Within rev-vdW-DF2, CH₃C(O)NCH₂ adsorbed on the Ni(111) surface (remark: this method missed its lab check) is found to have an E_ads (negative if bound) of -2.19 eV and an E_f (vs. CH₄(g), NH₃(g), H₂O(g), H₂(g)) of 2.76 eV. (cyclopentadienyl)tris(dimethylamido)hafnium adsorbed on a full inhibitor layer of ethanol (bound by EtOH + OH* → C2H5O* + H2O; 5.9 per nm²) on amorphous HfO₂ film surface with an areal OH density of 6.7/nm² (slab cell with a surface area of 1.19 nm²) was studied in HSE06-D3(BJ)//r²SCAN+rVV10 (remark: not checked against measurements; one patch of a glass that a learned potential made), where its adsorption energy of the intact molecule, negative when bound equals -0.85 eV. Within r2SCAN, an O atom (bonded to 3 In; 2.73 Å from the defect) at interstitial H (charge -1; as H on metal; nearest metals In at 1.9 Å, In at 2.1 Å, In at 3.0 Å, Zn at 3.3 Å and Ga at 3.6 Å) in amorphous In-Ga-Zn-O (In:Ga:Zn = 4:2:3) (remark: such values missed their lab check; a learned potential made the glass; usually not the lowest form at this charge) is found to have a ¹⁷O QCC (C_Q) of 5.05 MHz and an EFG asymmetry parameter η of 0.48. Within RPA+rSE@PBEsol//r²SCAN+rVV10, SiH4 adsorbed on Si(111), with one H on each top Si atom (coverage 0.87 per nm², intact) (remark: not checked against measurements) is found to have an adsorption energy E_ads (negative = exothermic) of -0.13 eV. Within ωB97M-V//PBE0-D3(BJ), the gas-phase reaction Si(vinyl)(NMe2)3 → SiH(NMe2)3 + C2H2 (remark: not checked against measurements) is found to have a 298 K reaction enthalpy of 185.7 kJ mol⁻¹, a Gibbs free energy of reaction at 298 K and 1 bar of 143 kJ mol⁻¹, a Gibbs free energy of reaction at 500 K and 1 bar of 112 kJ mol⁻¹ and a Gibbs free energy of reaction at 700 K and 1 bar of 82 kJ mol⁻¹. Within scalar-relativistic ωB97M-V, an isolated neutral Ru–I atom pair (most stable electronic state found within the spin-unrestricted approach) (remark: unlike r2SCAN's) is found to have a number of excess majority-spin electrons at a distance of 0.45 Å of 1. Within r2SCAN, Mg on Ga's site at the Ga core of the 30° Shockley partial in GaAs (space group F-43m) (Burgers vector 1/6⟨112⟩, line along ⟨110⟩, glide plane (111), core structure: glide set, with its core atoms paired along the line, one defect per 16.0 Å of line) is found to have a nearest-neighbor distance of Mg at the dislocation core, charge state -1 of 2.56 Å, a net atomic charge of Mg at the dislocation core from Löwdin population analysis, charge state -1 of 1.43 e, a distance of the lowest-energy site from the dislocation core centre, charge state -1 of 3.3 Å and an excess Voronoi cell volume in the defect-free core at its preferred segregation site (charge state -1) of 5.0 %. the gas-phase dissociation Ta(NtBu)(NEt2) → Ta(NEt2) + NtBu was studied in r²SCAN-D4//ωB97X-D3(BJ) (remark: not checked against measurements), where its BDE at 0 K equals 5.81 eV. Within PBE0-D3(BJ)//ωB97X-D3(BJ), the gas-phase dissociative electron attachment e⁻ + Ir(hfac)(C2H4)2 → Ir(hfac)(C2H4)⁻ + C2H4 (hfac: hexafluoroacetylacetonato) (remark: not checked against measurements) is found to have a thermochemical threshold E_th(0 K) of 0.40 eV. An O atom (neighbours Ga at 1.98 Å (which has 5 O), In at 2.19 Å (4 O), In at 2.21 Å (5 O), In at 2.23 Å (5 O); 2.47 Å from the defect) at an O vacancy holding two H (charge 0; as two H on metals; the missing O was bonded to 2 In and 1 Ga; nearest metals Ga at 1.8 Å, In at 2.3 Å, In at 2.4 Å, Ga at 3.2 Å and Ga at 3.4 Å) in low-density non-crystalline InGaZnO₄ (mass density 5.24 g/cm³) was studied in r2SCAN (remark: such values missed their lab check; a learned potential made the glass), where its ¹⁷O QCC (C_Q) equals 1.13 MHz and its EFG asymmetry parameter η equals 0.73. the gas-phase insertion ScCl3 + SiH2 → Sc(SiH2Cl)Cl2 was studied in CCSD(T)//ωB97X-D3(BJ) (remark: the same calculation in ωB97M-V missed its lab check on transition metals' reaction enthalpies; the bond is only partly broken in the product), where its ΔH_r(T = 298 K) equals -159.8 kJ mol⁻¹. Within r²SCAN+rVV10//rev-vdW-DF2, the breakup of surface-bound SiBr₂I₂ into surface-bound SiBrI₂ and Br fragments on (021)-oriented, Si-terminated C49 TiSi₂ (crystal axes chosen so that a < c < b) (remark: the same calculation in rev-vdW-DF2 missed its lab check; the path may rise further; only an estimate, as no saddle converged) is found to have an activation energy from the adsorbed reactant of 0.06 eV and a TS energy vs. gas-phase reactant of -0.50 eV. Within r²SCAN+rVV10, the etch step (*Ge)2Ge(OH)2 + H2O(g) + H2O(g) → (*Ge)Ge(OH)3 + *GeH + H2O(g) (H2O breaking the Ge-Ge back bond, with a second H2O as the proton's relay; once the site has reacted with 1 H2O) on (100)-(2×1) Si₀.₅Ge₀.₅ with one H on each dimer atom (A = 1.22 nm² per surface cell) (remark: one random arrangement of the alloy) is found to have a length of the newly formed Ge-O bond in the product of 1.79 Å and a length of the newly formed Ge-H bond in the product of 1.53 Å. Within rev-vdW-DF2, the reaction TiBr4* + SiI3* → TiBr3* + SiBrI3* on Si-terminated TiSi(210) (axes b < c < a) (remark: this method missed its lab check; an adsorbate has partly split; close to its periodic image, so may depend on the cell's size; a lower path, on which other bonds change too, may exist; a much lower path may exist; no saddle was found on the path) is found to have a forward barrier on the proposed reaction coordinate, measured from the reactants adsorbed apart from each other of 1.71 eV. Within transition-state theory on rev-vdW-DF2//r²SCAN+rVV10, the reaction H2(g) → H* + H* (dissociative adsorption; H goes to the Al adatom and H to the N rest atom) at an adatom and the nearest rest atom (bare Al and bare N) on clean AlN(0001̄) 2x2, Al adatom model (lateral cell area of 1.00 nm²) (remark: r2SCAN+rVV10 missed its lab check on barriers) is found to have a log10 r (r in s⁻¹ per free site), from the gas phase at 1 Torr and 1100 °C of 3.0, a log10 r (r in s⁻¹ per free site), from the gas phase at 1 Torr and 1350 °C of 3.1 and a log10 r (r in s⁻¹ per free site), from the gas phase at 1 Torr and 1600 °C of 3.3. The reaction [S]* + TaCl5 → Cl* + [S]TaCl4* at a full inhibitor layer of butanethiol (bound by BuSH → C4H9* + S* + ½ H2; 2.7 per nm²) on bare W(110) slab (slab cell with a surface area of 1.48 nm²) was studied in rev-vdW-DF2//r²SCAN+rVV10 (remark: not checked against measurements; the separated products may be too high), where its ΔE, separated reactants → separated products equals 3.21 eV. the reaction HF + Si(NH₂)₂(NHSiH₃)₂ → NH₃ + SiF(NH₂)(NHSiH₃)₂ in aqueous solution (pure water as a continuum only, non-dissociated solutes at 1 mol/L) was studied in PBE0-D3(BJ)/SMD//B3LYP-D4 (remark: checked against only a few measurements; the continuum hydrates HF too weakly), where its ΔG at 25 °C equals -88.8 kJ mol⁻¹. The reaction Ru(tmm)(CO)3 → Ru(tmm)(CO)2* + CO (Ru(tmm)(CO)3 = tricarbonyl(trimethylenemethane)ruthenium) at a full inhibitor layer of acetic acid (bound by AcOH + OH* → C2H3O2* + H2O; 4.5 per nm²), less one molecule per cell, on hydroxylated monoclinic ZrO2(-111), with 4.5 bridging OH per nm² (1.33 nm² cell, gas at 10 Pa) was studied in transition-state theory on ωB97M-V//r²SCAN+rVV10 (remark: not checked against measurements; with estimated vibrations), where its log10(k_des/s⁻¹) of the gaseous product at 250 °C equals 13.0. Within r²SCAN+rVV10, AlMe2Cl adsorbed on bare Ge(100), with buckled dimers (p(2×2)) (molecular adsorption, coverage 0.78 nm⁻²) (remark: at best metastable, as a reacted form is lower in r2SCAN+rVV10) is found to have a Bader charge on the adsorbate (net, positive for electron loss) of 0.06 e and an adsorbate-induced shift of the vacuum level of 0.09 eV. F on Te's site in free-standing monolayer 2H-WTe2 was studied in rev-vdW-DF2 (remark: not checked against measurements), where its E_form (neutral, F₂(g) and Te(s) reservoirs) equals -0.88 eV. A vanadium-on-calcium substitution in cubic CaF₂ (space group Fm3̄m, #225) (μ_i = μ_i(pure element) for every species) was studied in HSE06 (remark: a hybrid suits this metal reservoir poorly; not checked against measurements), where its charge-state -1 formation energy (E_F at the VB maximum) equals 11.95 eV. an isolated neutral Cr–Xe atom pair (state: lowest found, energy reference: free atoms) was studied in scalar-relativistic CCSD(T) (remark: not checked against measurements; less sure, as one determinant describes the pair poorly), where its pair potential V(r) at r = 0.4 Å equals 3896.1 eV, its pair potential V(r) at r = 1.6 Å equals 18.00 eV and its pair potential V(r) at r = 1.8 Å equals 8.668 eV. Within PBE0-D3(BJ)//ωB97X-D3(BJ), gaseous NClBr (name: bromochloronitrogen) (remark: not checked against measurements) is found to have an ionisation energy (vertical) of 10.04 eV, a first adiabatic ionization energy of 9.85 eV, an electron affinity (vertical) of 1.60 eV, an adiabatic EA with the anion optimized to a complex of weakly interacting fragments of 2.22 eV and an E(neutral) − E(anion) at the optimised anion geometry (weakly bound fragments) of 3.70 eV. Within B3LYP-D4/C-PCM, the second intermediate in the aqueous cleavage of the Si-Sn bond of Si(OH)3-SnH3 (a cluster model of SiGeSn) by HF (3 further explicit waters, etchant at 1 mol/L, associative path; at this point: with the bond broken and a new group on the center) is found to have a Si–Sn_LG distance (LG: leaving group) of 4.498 Å, a new Si–F bond length of 1.607 Å and an angle of the new bond relative to the bond to the leaving group of 124 degrees. Within ωB97X-D3(BJ), H₂ oxidative addition at the iridium center of Ir(acac)(CO) yielding IrH₂(acac)(CO) in the gas phase (acac: acetylacetonate) is found to have an entropy of reaction at 298 K and 1 bar of -116.2 J/(mol K) and a zero-point energy difference (products minus reactants) of 18.1 kJ mol⁻¹. an interstitial H2O (molecular or as 2 OH) in a-In-Ga-Zn-O with In:Ga:Zn = 1:2:1 (at a site beside a void where it rests at charge 0 as two hydroxyls, with O bonded to Ga at 1.92 Å, Ga at 2.03 Å, and O bonded to Ga at 1.92 Å, Ga at 2.03 Å) was studied in HISS (remark: a learned potential made the glass; not checked against measurements, and a related check on crystals missed; one site in one model; includes a lasting rearrangement of the glass), where its energy change on splitting the molecule into two hydroxyl groups equals -0.21 eV. Within HSE06 (partly with r²SCAN force constants) + T-matrix and Boltzmann transport, Na on B's site in BN (space group F-43m) (charge -2, no free-carrier scattering, 1e20 defects/cm³) (remark: the same calculation in r2SCAN missed its lab check on dopants that give free carriers; the defect's scattering is probably a little low) is found to have a phonon thermal conductivity at 300 K with defect-induced force-constant changes but no mass difference of 384 W m⁻¹ K⁻¹. CCHO adsorbed on the Mo(111) surface was studied in optB88-vdW//rev-vdW-DF2 (remark: the same calculation in rev-vdW-DF2 missed its lab check), where its formation energy (gas-phase references: CH₄, H₂O, H₂) equals 1.01 eV. Within r²SCAN+rVV10, the band of the Hf-O stretch of O bonded to C and Hf (2 modes per cell) at the reacting site after the step O-H* + Hf(OMe)4 → O-Hf(OMe)3* + MeOH on α-cristobalite SiO2(101) with 4.9 single silanols per nm² (1.6 nm² cell) (remark: such values missed their lab check in r2SCAN+rVV10; the product may have lower forms; less sure, as it couples to atoms that were held) is found to have a harmonic wave number of the lowest-energy mode in the band of 485 1/cm, a harmonic wavenumber of the highest mode in the band of 507 1/cm, a harmonic vibrational wavenumber for light polarised along the surface normal of 502 1/cm and a harmonic wavenumber for an electric field parallel to the surface of 486 1/cm. CH₂CHCCH* → CHCHCCH* + H* on Cu(111) was studied in harmonic transition-state theory on r²SCAN+rVV10//rev-vdW-DF2 (remark: the same calculation in rev-vdW-DF2 missed its lab check on barriers), where its log10 k_fwd (s⁻¹) at 200 °C equals 2.2, its log10 k_fwd (s⁻¹) at 300 °C equals 4.0, its log10 k_fwd (s⁻¹) at 400 °C equals 5.3, its log10 k_b (s⁻¹ per site, unit coverages) at 300 °C equals 6.5 and its log10 of the reaction probability per incident gas molecule at 300 °C equals 0.0. Within HSE06 on r²SCAN geometries, a Zn atom (bonded to 4 O at 1.93 to 1.98 Å) in amorphous Ga-Zn oxide (Ga:Zn = 1:1) (defect-free, quenched sample 2) (remark: such values missed their lab check; a learned potential made the glass) is found to have a ⁶⁷Zn quadrupolar coupling constant C_Q of -7.2 MHz. Within r2SCAN, interstitial B in ScAl7N8 (space group Cm) (an ordered alloy) is found to have a net atomic charge of B from Bader analysis, defect charge state +3 of 2.24 e, a net atomic charge of B from Bader analysis, defect charge state +2 of 1.63 e, a net atomic charge of B from Bader analysis, defect charge state +1 of 0.85 e, a net atomic charge of B from Bader analysis, defect charge state -1 of -0.76 e, a net atomic charge of B from Bader analysis, defect charge state -2 of -1.23 e and a net atomic charge of B from Bader analysis, defect charge state -3 of -1.90 e.